Simulation summary

At the r²SCAN+rVV10 level, monoclinic C₈H₁₂Cu₂O₈P₂ (P2₁/c) shows a pressure derivative of the band gap of 14.2 meV/GPa, a calculated dE_g/d ln V of -0.43 eV, a calculated derivative of the smallest direct gap with respect to ln V of -0.16 eV, a logarithmic volume derivative of the magnetic moment of 0.01 and a bulk modulus of 30.3 GPa.
According to r²SCAN+U+rVV10, monoclinic Mn₃In₂F₈ (C2/m) has a pressure derivative of the band gap of -154 meV/GPa, a calculated dE_g/d ln V of 2.57 eV, a calculated derivative of the smallest direct gap with respect to ln V of 2.16 eV, a logarithmic volume derivative of the magnetic moment of 0.01 and a bulk modulus of 16.7 GPa.
According to DFT (r2SCAN), monoclinic LiTlNd₂Mo₄O₁₆ (C2/c) (remark: 4f levels left out) has a pressure derivative of the band gap of -171 meV/GPa, a calculated dE_g/d ln V of 8.00 eV, a calculated derivative of the smallest direct gap with respect to ln V of 7.42 eV and a bulk modulus of 46.8 GPa.
According to DFT (r2SCAN), double perovskite Ba₂MgMoO₆ has a pressure derivative of the band gap of 8.6 meV/GPa, a calculated dE_g/d ln V of -1.15 eV, a calculated derivative of the smallest direct gap with respect to ln V of -1.19 eV and a bulk modulus of 134 GPa.
At the DFT (r2SCAN) level, tetragonal ordered Sr₀.₅Ca₀.₅FeAsF (P4mm) shows a pressure derivative of the band gap of -24.6 meV/GPa, a calculated dE_g/d ln V of 1.68 eV, a calculated derivative of the smallest direct gap with respect to ln V of 2.34 eV, a logarithmic volume derivative of the magnetic moment of 0.48 and a bulk modulus of 68.4 GPa.
According to r²SCAN+U, CaTi2O4-type ferroferric oxide has a pressure derivative of the band gap of -10.0 meV/GPa, a calculated dE_g/d ln V of 1.97 eV, a calculated derivative of the smallest direct gap with respect to ln V of 1.89 eV, a logarithmic volume derivative of the magnetic moment of 0.08 and a bulk modulus of 196 GPa. Experimentally, Fe3O4 (magnetite, Fd-3m) has a bulk modulus of 181.85 GPa (ultrasonic).
At the r²SCAN+U level, rhombohedral Ni₂Fe₃Nb(PO₄)₆ (R3) shows a pressure derivative of the band gap of 25.5 meV/GPa, a calculated dE_g/d ln V of -3.54 eV, a calculated derivative of the smallest direct gap with respect to ln V of -3.54 eV, a logarithmic volume derivative of the magnetic moment of 0.02 and a bulk modulus of 139 GPa.
According to DFT (r2SCAN), triclinic sodium metaphosphate (P-1) has a pressure derivative of the band gap of 58.3 meV/GPa, a calculated dE_g/d ln V of -2.66 eV, a calculated derivative of the smallest direct gap with respect to ln V of -2.70 eV and a bulk modulus of 45.6 GPa.
According to DFT (r2SCAN), monoclinic YBi₂InO₆ (P2₁/c) has a pressure derivative of the band gap of 18.2 meV/GPa, a calculated dE_g/d ln V of -2.46 eV, a calculated derivative of the smallest direct gap with respect to ln V of -2.88 eV and a bulk modulus of 135 GPa.
According to DFT (r2SCAN), monoclinic Cu₂(CH₄N₂S)(CN)₂ (P2₁) has a pressure derivative of the band gap of -112 meV/GPa, a calculated dE_g/d ln V of 2.14 eV, a calculated derivative of the smallest direct gap with respect to ln V of 1.91 eV and a bulk modulus of 19.0 GPa.
At the r²SCAN+rVV10 level, ZnBeTe2 (P3m1) shows a pressure derivative of the band gap of -26.0 meV/GPa, a calculated dE_g/d ln V of 1.44 eV, a calculated derivative of the smallest direct gap with respect to ln V of -2.21 eV and a bulk modulus of 55.5 GPa.
According to DFT (r2SCAN), monoclinic Mg₅P₈ (C2/m) has a pressure derivative of the band gap of 8.7 meV/GPa, a calculated dE_g/d ln V of -0.58 eV, a calculated derivative of the smallest direct gap with respect to ln V of -0.90 eV and a bulk modulus of 66.8 GPa.